Simulation summary

crystal & space group & case & theory & remark & result \\
\hline
ordered Hf$_{0.5}$Zr$_{0.5}$O$_{2}$ & Pc & N$_{i}$, polar orthorhombic phase, Hf and Zr in alternate (001) planes, charge +2, spin 1/2, about C1 symmetry & DD-PBE0 on HSE06 geometries & - & total spin-up minus spin-down population of the Hf atoms 0.03 electrons; total spin-up minus spin-down population of the N atoms 0.57 electrons; total spin-up minus spin-down population of the O atoms 0.40 electrons; total spin-up minus spin-down population of the Zr atoms 0.00 electrons \\
monoclinic HfO2 & P21/c & W on Hf's site, charge -2, spin 1, about C1 symmetry & HSE06 & this charge is never the stable one & total spin-up minus spin-down population of the Hf atoms 0.02 electrons; total spin-up minus spin-down population of the O atoms 0.41 electrons; total spin-up minus spin-down population of the W atoms 1.56 electrons \\
HfSiO$_{4}$ (hafnium orthosilicate) & I4$_{1}$/amd & Si$_{Hf}$, charge +2, spin 1, about C1 symmetry & r²SCAN on HSE06 geometries & a lower, rearranged state exists & total spin-up minus spin-down population of the Hf atoms -0.03 electrons; total spin-up minus spin-down population of the O atoms 2.07 electrons; total spin-up minus spin-down population of the Si atoms -0.04 electrons \\